{"formula": "ordered Hf0.5Ti1.5Sb", "sg": "I4mm, No. 107", "xc": "r2SCAN", "magnetic moment per atom [Bohr magnetons per atom]": 0.00}
{"formula": "Ni3PtGe4", "sg": "P21/m", "xc": "r2SCAN", "ρ [g/cc]": 9.74, "E_compound − E_competing phases [meV/atom]": 4, "cohesion energy [eV atom⁻¹]": 4.71, "density of states at the Fermi energy [per eV per atom]": 0.33}